compound, system, method, remark, result
monoclinic HfO2(001) after amination to coverages of 3.8 nm⁻² bridging NH2 and 3.8 nm⁻² bridging OH, "reaction MoF6 → MoF5* + F*, 1.06 nm² supercell", rev-vdW-DF2//r²SCAN+rVV10, r2SCAN+rVV10 missed its lab check on barriers; other bonds change too; the slab has a lower form, apparent barrier (transition state vs. separated reactants) -0.67 eV
Ru(0001) (clean surface), "reaction Ru(tmm)(CO)3 → Ru(tmm)(CO)2* + CO* (Ru(tmm)(CO)3 = tricarbonyl(trimethylenemethane)ruthenium) at a full inhibitor layer of phenol (bound by phenol → C6H5O* + ½ H2; 2.5 per nm²), less one molecule per cell,, 1.57 nm² supercell", optB88-vdW//r²SCAN+rVV10, not checked against measurements, "apparent barrier (transition state vs. separated reactants) -3.07 eV; reaction barrier from the adsorbed state 0.28 eV; transition-state energy difference between the inhibited and uninhibited surfaces (inhibited − uninhibited, each at its best site) 0.08 eV; ΔE, separated reactants → adsorbed products -3.19 eV"
W(110) (clean surface), "reaction MoCl5 → MoCl4* + Cl* at a full inhibitor layer of acetone (bound by acetone → C3H5O* + ½ H2; 4.7 per nm²), less one molecule per cell,, 1.48 nm² supercell", r²SCAN+rVV10, "not checked against measurements; the inhibitors move aside, over an unknown barrier", "apparent barrier (transition state vs. separated reactants) -2.51 eV; reaction barrier from the adsorbed state 0.43 eV; transition-state energy difference between the inhibited and uninhibited surfaces (inhibited − uninhibited, each at its best site) 4.24 eV; ΔE, separated reactants → adsorbed products -2.55 eV"